LaAgAuGa2 intermetallic (P4/nmm, tetragonal) was studied in HSE06, where its V/N equals 21.2 Å3/atom.

Ga3Al5As3Sb5 (R3m, rhombohedral) was studied in PET-OMat-S (machine-learned potential), where its Hill-averaged shear modulus GH equals 30.98 GPa, its Young's modulus E in the Hill approximation equals 77.47 GPa, its C11 equals 96.60 GPa, its C12 equals 30.52 GPa, its C13 equals 25.68 GPa and its C33 equals 108.3 GPa.

Sb6WO12 (R-3) was studied in r²SCAN (remark: doubtful), where its effective mass of electrons equals 1.25 m_0.

Ge2Sn3C3 (Pm, monoclinic) was studied in r²SCAN, where its length of lattice vector a equals 5.329 Å, its lattice parameter b equals 3.671 Å, its cell length c equals 7.317 Å, its calculated density equals 6.234 g/cc, its mean nearest-neighbour distance equals 1.972 Å and its β (conventional cell) equals 90.38 deg.

Mn3CoSn4 (P4/mmm) was studied in rev-vdW-DF2+SOC, where its calculated band gap equals 0.00 eV.

CoGe2 (Cmce) (-2% uniaxial strain along [100]) was studied in CHGNet 0.3.0 (machine-learned potential), where its V/N equals 14.7 Å3/atom.

Within r²SCAN, Sb3Al5PAs7 (R3m, rhombohedral) is found to have a formation energy per atom of -0.26 eV per atom.

Within r2SCAN+D3(BJ), the titanium platinum telluride TiPtTe4 (P2/m, monoclinic) is found to have an electronic DOS in a window of about ±0.2 eV centered on the Fermi energy of 0.511 states/eV per atom.

Within PBEsol+DMFT, Nb2C (P-3m1) (+2% biaxial strain in the (11-20) plane) is found to have a largest long-lived d-shell local moment in the paramagnetic state of 0.023 μ_B, a largest unscreened (instantaneous) d-shell local moment of 1.684 μ_B and a quasi-particle mass in units of the bare band mass of 1.085.

Within BEEF-vdW, PrAgAl3 intermetallic (I4mm, tetragonal) (+0.75% biaxial strain parallel to (100)) is found to have an electronic DOS in a window of about ±0.2 eV centered on the Fermi energy of 1.100 states/eV per atom, an electron spin polarization in an energy window around EF of 68.45 % and a largest single-site spin moment (m_max) of 2.105 μ_B.

Within MACE-MPA-0 (machine-learned potential), cubic Laves phase YCo2 (Fd-3m, cubic) is found to have a lowest zone-centre optic mode frequency (negative when imaginary) of 89.01 cm⁻¹.

Within r²SCAN, the rubidium gold rhodium fluoride Rb2AuRhF6 (Fm-3m, cubic) (remark: doubtful) is found to have a hole effective mass (harmonic mean over directions) of 3.943 m_0.

SbAs3S4Te2 (Cm, monoclinic) was studied in PBEsol, where its calculated lowest direct band-gap energy E_dir equals 0.486 eV.

Hf3ZrSb4O2 (Amm2) was studied in r²SCAN, where its calculated band gap equals 0.00 eV.

Within HSE06, scheelite-type scandium vanadate (+1% biaxial strain parallel to (001)) is found to have a length of lattice vector a of 4.897 Å, a cell length c of 10.55 Å, a calculated density of 4.197 g/cc, a mean nearest-neighbour distance of 1.805 Å, a shortest V–X distance (X in the first shell) of 1.720 Å and a longest V bond length in the first coordination shell of 1.720 Å. Experimentally, unstrained ScVO4 (I41/amd) has a density of 3600 kg/m³.

Within BLYP, hexagonal La2O3 (P-3m1) (-1% uniaxial strain along [11-20]) is found to have a calculated lowest direct band-gap energy E_dir of 4.080 eV. In the lab, La2O3 (C-form, Ia-3) shows an optical gap of 5.6 eV (film, onset of strong absorption, UV absorption edge).